compound & case & functional & remark & bulk modulus (Voigt–Reuss–Hill average) [GPa] & Hill-averaged shear modulus [GPa] \\
\hline
polar o-phase of ZrO$_{2}$ (space group Pca2_1) doped with Mo at 12.5% of cation sites and charge-balanced by vacancies on 6.25% of cation sites & fully relaxed Zr$_{26}$Mo$_{4}$O$_{64}$ supercell, one special quasi-random structure & PBEsol & not checked against measurements; uncertain, as one strain is very soft & 140 & 65 \\
In,Nb-codoped polar orthorhombic ZrO$_{2}$ (Pca2₁) with 6.25% In and 6.25% Nb on the cation sites & fully relaxed Zr$_{28}$In$_{2}$Nb$_{2}$O$_{64}$ supercell, one special quasi-random structure & r2SCAN+rVV10 & not checked against measurements & 202 & 105 \\
polar orthorhombic (space group No. 29) Hf$_{0.5}$Zr$_{0.5}$O$_{2}$ co-substituted with La (6.25% of cation sites) and Al (6.25% of cation sites) plus compensating O-site vacancies (3.12% of O sites) & fully relaxed Hf$_{14}$Zr$_{14}$La$_{2}$Al$_{2}$O$_{62}$ supercell, one special quasi-random structure & HSE06 & not checked against measurements; the polar phase is strongly distorted & 175 & 73 \\
barium-doped HfO$_{2}$ in the polar Pca2_1 phase, Ba on 9.38% of cation sites with compensating V_O on 4.69% of O sites & fully relaxed Hf$_{29}$Ba$_{3}$O$_{61}$ supercell, one special quasi-random structure & HSE06 & not checked against measurements; a more distorted form of the stress-free polar phase is lower & 150 & 86 \\
(Lu, Ta)-codoped t-Hf$_{0.5}$Zr$_{0.5}$O$_{2}$ (P42/nmc) with dopants on 3.12% and 3.12% of cation sites, respectively & fully relaxed Hf$_{15}$Zr$_{15}$LuTaO$_{64}$ supercell, one special quasi-random structure & r2SCAN+rVV10 & not checked against measurements & 197 & 65 \\
polar orthorhombic (Pca21) ZrO2 with Ba on 3.12% of the cation sites and Ta on 6.25% of the cation sites & stress-free, one quasi-random Zr29Ta2BaO64 cell & r2SCAN & not checked against measurements & 187 & 98 \\
polar orthorhombic (Pca21) Hf0.5Zr0.5O2 with Cr on 18.8% of the cation sites and compensating vacancies on 4.69% of the O sites & stress-free, one quasi-random Hf13Zr13Cr6O61 cell & r2SCAN & not checked against measurements; uncertain, as one strain is very soft & 140 & 67 \\
polar orthorhombic (Pca21) Hf0.25Zr0.75O2 with Ce on 3.12% of the cation sites & stress-free, one quasi-random Zr24Hf7CeO64 cell & HSE06 & not checked against measurements & 210 & 109 \\
polar orthorhombic (Pca21) Hf0.5Zr0.5O2 with La on 6.25% of the cation sites, Sc on 6.25% of the cation sites and compensating vacancies on 3.12% of the O sites & stress-free, one quasi-random Hf14Zr14La2Sc2O62 cell & r2SCAN & not checked against measurements; the polar phase is strongly distorted & 196 & 85 \\
polar o-phase of HfO$_{2}$ (space group Pca2_1) doped with V at 12.5% of cation sites and charge-balanced by vacancies on 3.12% of cation sites & fully relaxed Hf$_{27}$V$_{4}$O$_{64}$ supercell, one special quasi-random structure & r2SCAN & not checked against measurements & 157 & 80 \\
polar orthorhombic (Pca21) Hf0.5Zr0.5O2 with Lu on 6.25% of the cation sites and compensating vacancies on 1.56% of the O sites & stress-free, one quasi-random Hf15Zr15Lu2O63 cell & r2SCAN+rVV10 & not checked against measurements & 217 & 107 \\
Cd-doped monoclinic Hf$_{0.5}$Zr$_{0.5}$O$_{2}$ (P21/c) with Cd on 6.25% of cation sites and charge-compensating vacancies on 3.12% of O sites & fully relaxed Hf$_{15}$Zr$_{15}$Cd$_{2}$O$_{62}$ supercell, one special quasi-random structure & r2SCAN+rVV10 & not checked against measurements & 181 & 90 \\
monoclinic (P21/c) HfO2 with Mg on 6.25% of the cation sites and Ta on 12.5% of the cation sites & stress-free, one quasi-random Hf26Ta4Mg2O64 cell & r2SCAN+rVV10 & not checked against measurements & 187 & 100 \\
V,N-codoped t-HfO$_{2}$ (P42/nmc) with 6.25% V on the cation sublattice and 3.12% N on the anion sublattice & fully relaxed Hf$_{30}$V$_{2}$O$_{62}$N$_{2}$ supercell, one special quasi-random structure & r2SCAN+rVV10 & not checked against measurements; the tetragonal cell is distorted, and is tetragonal only on average & 212 & 47 \\
tetragonal (P42/nmc) ZrO2 with Ge on 12.5% of the cation sites, with the dopants filling adjacent cation planes in turn, normal to the polar phase's a axis & stress-free, Zr28Ge4O64 cell & r2SCAN+rVV10 & not checked against measurements; the tetragonal cell is distorted, and is tetragonal only on average & 203 & 72 \\
polar orthorhombic (Pca21) ZrO2 with Y on 12.5% of the cation sites and compensating vacancies on 3.12% of the O sites, with the dopants filling adjacent cation planes in turn, normal to the polar phase's b axis & stress-free, Zr28Y4O62 cell & r2SCAN+rVV10 & not checked against measurements; the polar phase is strongly distorted & 203 & 88 \\
dysprosium-doped ZrO$_{2}$ in the polar Pca2_1 phase, Dy on 12.5% of cation sites with compensating V_O on 3.12% of O sites & fully relaxed Zr$_{28}$Dy$_{4}$O$_{62}$ supercell, one special quasi-random structure & r2SCAN & not checked against measurements; a more distorted form of the stress-free polar phase is lower & 201 & 89 \\
erbium-doped ZrO$_{2}$ in the polar Pca2_1 phase, Er on 18.8% of cation sites with compensating V_O on 4.69% of O sites & fully relaxed Zr$_{26}$Er$_{6}$O$_{61}$ supercell, one special quasi-random structure & r2SCAN & not checked against measurements; the polar phase is strongly distorted; a more distorted form of the stress-free polar phase is lower & 190 & 80 \\
Si-doped polar orthorhombic (Pca2_1) ZrO$_{2}$ with Si on 6.25% of the cation sites and uncompensated vacancies on 3.12% of the O sites & fully relaxed Zr$_{30}$Si$_{2}$O$_{62}$ supercell, one special quasi-random structure & r2SCAN & not checked against measurements & 192 & 84 \\
polar orthorhombic (space group No. 29) HfO$_{2}$ co-substituted with La (6.25% of cation sites) and Y (6.25% of cation sites) plus compensating O-site vacancies (3.12% of O sites) & fully relaxed Hf$_{28}$La$_{2}$Y$_{2}$O$_{62}$ supercell, one special quasi-random structure & HSE06 & not checked against measurements & 207 & 89 \\
lead-doped HfO$_{2}$ in the polar Pca2_1 phase, Pb on 9.38% of cation sites with compensating V_O on 4.69% of O sites & fully relaxed Hf$_{29}$Pb$_{3}$O$_{61}$ supercell, one special quasi-random structure & HSE06 & not checked against measurements & 155 & 88 \\
Ta/N co-substituted polar orthorhombic HfO$_{2}$, Ta at 12.5% of the cation sublattice and N at 6.25% of the anion sublattice & fully relaxed Hf$_{28}$Ta$_{4}$O$_{60}$N$_{4}$ supercell, one special quasi-random structure & LDA & not checked against measurements & 245 & 122 \\
Ge:Hf$_{0.5}$Zr$_{0.5}$O$_{2}$, tetragonal P42/nmc, 3.12% cation-site substitution with 3.12% O-site vacancies that are not charge-compensated & fully relaxed Zr$_{16}$Hf$_{15}$GeO$_{62}$ supercell, one special quasi-random structure & r2SCAN+rVV10 & not checked against measurements & 172 & 43 \\
tetragonal (P42/nmc) Hf0.5Zr0.5O2 with Eu on 6.25% of the cation sites and compensating vacancies on 1.56% of the O sites & stress-free, one quasi-random Hf15Zr15Eu2O63 cell & r2SCAN+rVV10 & not checked against measurements & 164 & 58 \\
tetragonal (P42/nmc) ZrO$_{2}$ with Si on 6.25% of the cation sites, the dopants occupying adjacent cation planes in turn, normal to the b axis of the polar phase & Zr$_{30}$Si$_{2}$O$_{64}$ periodic cell, no epitaxial constraint, relaxed lattice & r2SCAN+rVV10 & not checked against measurements & 203 & 70 \\
indium-doped ZrO$_{2}$ in the polar Pca2_1 phase, In on 12.5% of cation sites with compensating V_O on 3.12% of O sites & fully relaxed Zr$_{28}$In$_{4}$O$_{62}$ supercell, one special quasi-random structure & PBEsol & not checked against measurements & 190 & 85 \\
polar orthorhombic (Pca21) ZrO2 with Sb on 6.25% of the cation sites and compensating vacancies on 1.56% of the O sites & stress-free, one quasi-random Zr30Sb2O63 cell & PBEsol & not checked against measurements & 191 & 95 \\
polar orthorhombic (Pca21) HfO2 with La on 12.5% of the cation sites and compensating vacancies on 3.12% of the O sites & stress-free, one quasi-random Hf28La4O62 cell & HSE06 & not checked against measurements; the polar phase is strongly distorted & 177 & 77 \\
Ba,Ta-codoped polar orthorhombic Hf$_{0.5}$Zr$_{0.5}$O$_{2}$ (Pca2₁) with 6.25% Ba and 12.5% Ta on the cation sites & fully relaxed Hf$_{13}$Zr$_{13}$Ta$_{4}$Ba$_{2}$O$_{64}$ supercell, one special quasi-random structure & r2SCAN & not checked against measurements & 167 & 93 \\
polar orthorhombic (space group No. 29) Hf$_{0.5}$Zr$_{0.5}$O$_{2}$ co-substituted with Al (12.5% of cation sites) and Ce (6.25% of cation sites) plus compensating O-site vacancies (3.12% of O sites) & fully relaxed Hf$_{13}$Zr$_{13}$Al$_{4}$Ce$_{2}$O$_{62}$ supercell, one special quasi-random structure & LDA & not checked against measurements; uncertain, as one strain is very soft & 201 & 85 \\
strontium-doped Hf$_{0.75}$Zr$_{0.25}$O$_{2}$ in the polar Pca2_1 phase, Sr on 3.12% of cation sites with compensating V_O on 1.56% of O sites & fully relaxed Hf$_{23}$Zr$_{8}$SrO$_{63}$ supercell, one special quasi-random structure & r2SCAN & not checked against measurements & 207 & 107 \\
Y,Nb-codoped polar orthorhombic HfO$_{2}$ (Pca2₁) with 12.5% Y and 12.5% Nb on the cation sites & fully relaxed Hf$_{24}$Y$_{4}$Nb$_{4}$O$_{64}$ supercell, one special quasi-random structure & r2SCAN & not checked against measurements & 191 & 105 \\